Calculated properties

DFT-r2SCAN predicts that Zr₂HfMgN₄ (P2/m, monoclinic) has a closest Hf–N contact distance of 2.24 Å, a closest Mg–N contact distance of 2.24 Å and a closest Zr–N contact distance of 2.26 Å. DFT-r2SCAN predicts that LaRuPN (P4/nmm) has a closest P–N contact distance of 1.70 Å, a closest Ru–P contact distance of 2.32 Å and a closest La–N contact distance of 2.46 Å.